First-principles data

compound, case, theory, remark, result
gaseous Zr(NHMe)(NMe2)3, name: tris(dimethylamido)(methylamido)zirconium, G0W0@ωB97X-D3(BJ)//ωB97X-D3(BJ), not checked against measurements, "vertical ionization energy from occupied level 19 (counted from the HOMO, degenerate levels as one) 25.9 eV; vertical ionization energy from occupied level 20 (counted from the HOMO, degenerate levels as one) 26.7 eV; vertical ionization energy from occupied level 21 (counted from the HOMO, degenerate levels as one) 35.6 eV"
gaseous InCl(NMe2), name: chloro(dimethylamido)indium, G0W0@ωB97X-D3(BJ)//ωB97X-D3(BJ), not checked against measurements, "vertical ionization energy from occupied level 19 (counted from the HOMO, degenerate levels as one) 23.8 eV; vertical ionization energy from occupied level 20 (counted from the HOMO, degenerate levels as one) 24.0 eV; vertical ionization energy from occupied level 21 (counted from the HOMO, degenerate levels as one) 28.3 eV; vertical ionization energy from occupied level 22 (counted from the HOMO, degenerate levels as one) 29.2 eV"